First-principles data

r2SCAN+rVV10 predicts that gold tin antimonide (AuSn3Sb2) [Immm] has a 5d orbital population per Au atom (occupied states) of 9.7, a mean energy of the filled gold 5d states measured from the Fermi level of -4.49 eV, a 5s orbital population per Sn atom (occupied states) of 1.7, a mean energy of the filled tin 5s states measured from the Fermi level of -6.76 eV, a 5p orbital population per Sn atom (occupied states) of 2.4 and a mean energy of the filled tin 5p states measured from the Fermi level of -3.55 eV. r2SCAN+rVV10 gives barium gold arsenide (Ba2AuAs3) [Fmmm] a DOS(EF) of 0.32 per eV per atom. r2SCAN predicts that ZrAu2 [I4/mmm] has an average Bader charge of Zr of 1.78 e and an average Bader charge of Au of -0.89 e. r2SCAN gives Rb2SeO3 [P321] an effective hole mass parallel to the ab plane of 7.2 m_0 and an effective hole mass along the crystallographic c axis of 4.0 m_0. r2SCAN+U predicts that beta2-Na2UF6 has a Vzz(Na) of 0.91 ×10²¹ V/m², a quadrupole asymmetry parameter for sodium of 0.10, a magnitude of the Na quadrupole coupling constant of 2.30 MHz and a maximum sodium nuclear quadrupole resonance (NQR) frequency of 1.15 MHz. r2SCAN+rVV10 predicts that Sc6Sb5Te [C2/m] has a cell volume per atom of 25.1 Å^3/atom. r2SCAN gives the Ca-Ag-Ga compound Ca6AgGa5 [Cmmm] a resistivity × MFP, worst axis of 17.0 ×10⁻¹⁶ Ω m². r2SCAN predicts that lanthanum magnesium gold germanide (LaMg2AuGe) [I4mm] has a La-5d N(EF) per eV per La atom of 0.65, a La-4f N(EF) per eV per La atom of 0.048, an Au-5d N(EF) per eV per Au atom of 0.042, a Ge-4s N(EF) per eV per Ge atom of 0.019 and a Ge-4p N(EF) per eV per Ge atom of 0.13.